Computed values

1. F_i in a-InGaZnO4, mean over 4 sites with 2 In around the defect's anion: DFT-HSE06 (remark: a learned potential made the glass; not checked against measurements; a lower hop is often missed; one hop doesn't show how mobile it is) lowest single-hop barrier (charge -1, F moves to another place) 1.08 eV